| crystal | symmetry | case | theory | remark | result |
|---|---|---|---|---|---|
| ZnCd3Se4(110) | P-43m | CdZnSe2-terminated, with Se beneath, from the bulk band edges | HSE06 | - | E_vac − E_CBM 4.6 eV |
| CuAgPSe4(100) | I-4 | Se-terminated, with Se and AgCuP beneath | r2SCAN+rVV10 | - | surface energy σ 0.3 J/m² |
| baddeleyite-type hafnium dioxide | - | W_Hf-Sc_Hf associate | PBE0 | - | (+/2+) thermodynamic transition level above the valence band edge 0.54 eV; (0/+) thermodynamic transition level above the valence band edge 3.41 eV; (-/0) thermodynamic transition level above the valence band edge 4.10 eV; (2-/-) thermodynamic transition level above the valence band edge 5.50 eV |
| Al0.867B0.133N | P63mc | substitutionally disordered alloy | HSE06 | - | theoretical VBM–CBM gap 5.8 eV |
| alpha-arsenic(III) selenide | - | point defect Se_As, site 4e at 0.37 0.2 0.76 | DD-RSH-CAM | - | emission FWHM at 300 K for hole capture in charge state -1 0.37 eV |
| V3NaBr8 | R-3m | - | r2SCAN+U+rVV10 | - | exfoliation energy 12.7 meV/Å^2; energy of exfoliation 55 meV atom⁻¹; monolayer WF 6.02 eV; net magnetic moment of the monolayer 8 μB per formula unit |
| B27 titanium monosilicide | - | Hf in dilute solid solution | r2SCAN | it replaces Ti; with a chemical potential of -1.54 eV for the replaced atom | enthalpy of dissolution of the solute from its elemental form -1.48 eV |
| K2SeBr6 (potassium hexabromoselenate) | P4/mnc | point defect V_Br, site 8h at 0.21 0.3 0, in equilibrium with the phases into which the crystal would decompose | r2SCAN+rVV10 with HSE06 band edges | - | defect formation energy E^f for a mid-gap Fermi level 0.81 eV |
| VTi2O5(100) | C2/c | terminated by half a plane of VO, with O beneath | r2SCAN+U | - | direction-averaged surface stress (tensile positive) 1.3 N/m |
| MgS | F-43m | Cu on Mg's site | r2SCAN with HSE06 band edges | - | no. of unpaired e⁻ (charge +1) 2; no. of unpaired e⁻ (charge 0) 1; no. of unpaired e⁻ (charge -1) 0.00 |
| cubic AlN | No. 216 | aluminum-site praseodymium | r2SCAN with HSE06 band edges | - | emission FWHM at 300 K for electron capture in charge state +1 0.56 eV |
| Pb4Rb2O7(001) | P-1 | terminated by 2 O, with Pb2O beneath, from the bulk band edges | HSE06 | - | E_vac − E_CBM 3.7 eV |